Calculated properties

- Hf4Ta3Mo4Os in P4/mmm: r2SCAN G 49 GPa, Young's modulus E 137 GPa
- CoSc6N4 in I4/mmm: r2SCAN (remark: the magnetic order is undecided) net magnetic moment μ 0.03 μB per atom
- PtGeO4 in P2/m: r2SCAN, Reuss's bound at 300 K r2SCAN-calculated K_Reuss at room temperature 238.2 GPa
- BaAg2P4(110) surface in Fddd: r2SCAN+rVV10 surface energy γ 0.72 J m⁻²